1. Sr3V2H2O5 in Immm: GW (G0W0@r²SCAN) calculated least direct gap 1.86 eV, calculated band gap with spin-orbit coupling 1.74 eV, quasiparticle weight at valence top 0.69, quasiparticle weight at conduction bottom 0.71